First-principles data

Within r2SCAN+rVV10 with HSE06 band edges, Cr(110) deposited on LaOBr(001) (matlockite structure) is found to have an electron barrier of 1.26 eV.
the interface between Hf₀.₇Ta₀.₃O₂.₁₅ and 1L-MoS₂ was studied in dielectric-dependent PBE0 (remark: a learned potential made the glass; this method failed its lab check), where its calculated insulator gap equals 5.764 eV.